Calculated properties

r2SCAN+rVV10 gives AlF3(0001) [R-3c]/Y2SiO5(11-1) [C2/c] a work of separation of 1.79 J/m², a shortest distance across of 1.74 Å and an interface dipole of 3.14 eV.
r2SCAN+rVV10 gives LaSn3(100) [Pm-3m]/IrSi(101) [Pnma] a work of separation of 2.33 J/m², a shortest distance across of 2.78 Å and a contact potential of -1.76 eV.
r2SCAN+rVV10 gives In(101) [I4/mmm]/Si2N2O(010) [Cmc21] (remark: this method failed a lab check: work of separation) a work of separation of 1.19 J/m².
r2SCAN+rVV10 predicts that P42/mnm CoF2(100) on Fm-3m KH(110) has a work of separation of 0.68 J/m², a shortest distance across of 1.64 Å and an interface dipole of 2.66 eV.